When spinel mercury indium sulfide (temperature: 300) is calculated with DFT (r2SCAN), the largest principal value of the r2SCAN BTE lattice thermal conductivity tensor at room temperature is 1.59 W/m-K, the smallest eigenvalue of the κ_L tensor at room temperature (r2SCAN-BTE) is 1.59 W/m-K, the κ_L,max/κ_L,min at room temperature (r2SCAN, BTE) is 1.00, the average lattice thermal conductivity κ_L at room temperature without isotope scattering (Boltzmann transport equation, r2SCAN) is 1.59 W/m-K, the mean relative phonon linewidth at room temperature (BTE, r2SCAN) is 3.8 % and the off-diagonal share of the lattice thermal conductivity at room temperature from r2SCAN Boltzmann transport is 17 %.